Computed values

Crystal, Symmetry, Case, Functional, Remark, Result
α-aluminium oxide, "R-3c, no. 167", "Au_Al, charge -1, spin 1/2, about C1 symmetry, nucleus: O with 3 Al at 1.78 to 1.90 Å and 1 Au at 2.42 Å, 2.42 Å from the atom with the most spin", r2SCAN on HSE06 geometries, in a test radical the isotropic part was over 25% off the all-electron value, isotropic ¹⁷O hyperfine coupling a 7.65 MHz; axial ¹⁷O hyperfine coupling b (A∥ = a + 2b) 0.70 MHz
baddeleyite (zirconium oxide), -, "(Cl_O + H_i) complex, charge +1, spin 1/2, on the O site with 3 Zr at a mean 2.09 Å, about C1 symmetry, nucleus: O with 4 Zr at 2.11 to 2.30 Å, 2.11 Å from the atom with the most spin", DD-PBE0 on HSE06 geometries, this charge is never the stable one, isotropic ¹⁷O hyperfine coupling a 1.12 MHz; axial ¹⁷O hyperfine coupling b (A∥ = a + 2b) -7.65 MHz; quadrupole coupling eQVzz/h of ¹⁷O -0.53 MHz; net spin on the atom (in its Voronoi cell) 0.074 electrons
monoclinic hafnium dioxide, -, "(Mg_Hf + S_O) complex, charge -1, spin 1/2, on the O site with 3 Hf at a mean 2.08 Å, about C1 symmetry, nucleus: O with 3 Hf at 2.08 to 2.14 Å, 3.0 Å from the atom with the most spin", r2SCAN on HSE06 geometries, this charge is never the stable one; in a test radical the isotropic part was over 25% off the all-electron value, isotropic ¹⁷O hyperfine coupling a -9.32 MHz; axial ¹⁷O hyperfine coupling b (A∥ = a + 2b) -4.48 MHz